{"compound": "MgCdSe2", "space_group": "#160", "system": "at the lattice parameters of MgZnSe2", "method": "PBE", "mean distance to the closest neighbouring atom [angstrom]": 2.519, "average of the 4 shortest interatomic distances from the Cd site [angstrom]": 2.577}
{"compound": "InGaSeTe", "space_group": "#160", "system": "+2.4% biaxial strain parallel to (0001), zero out-of-plane strain", "method": "PET-OMat-S+D3(BJ) (machine-learned potential)", "remark": "without LO-TO splitting", "highest phonon wavenumber at q = 0 (without LO–TO splitting) [1/cm]": 239}
{"compound": "Ga3Al3P2As4", "space_group": "#156", "method": "GLLB-SC", "harmonic mean of the directional hole effective masses [m_e]": 0.241}
{"compound": "CuPt-ordered InAlP2", "system": "under uniaxial strain of +2.25% in the [11-20] direction, other dimensions fixed", "method": "LDA", "remark": "doubtful: it includes the strain energy of another functional's geometry", "energy difference ΔE with respect to the unstrained lattice [meV atom⁻¹]": 16.81}